rev-vdW-DF2 run on Mo₃SnTe₈ in Pmm2, +6.75% shear strain between [100] and [001] finished: N(E) within ~0.4 eV of E_F = 0.404 states/eV per atom, strain energy E_s = 12.48 meV/atom, τ_shear = 2.256 GPa
r²SCAN run on NbWO₄ in Pmn2₁, +3% shear strain between [100] and [001] finished: N(E) within ~0.4 eV of E_F = 0.391 states/eV per atom, strain energy E_s = 3.863 meV/atom, τ_shear = 3.598 GPa
GGA-PBE run on Fe₃PtNi₈ in Pmmm finished: N(E) within ~0.4 eV of E_F = 0.893 states/eV per atom, electron spin polarization in an energy window around E_F = -56.71 %, highest spin magnetic moment among all atomic sites = 2.883 μ_B
LDA run on iron(II) sulfide (FeS) in R3̄m finished: N(E) within ~0.4 eV of E_F = 0.619 states/eV per atom, highest spin magnetic moment among all atomic sites = 2.734 μ_B; vs expt.: FeS (hexagonal): ordered moment 4 μB (for Fe, neutron diffraction)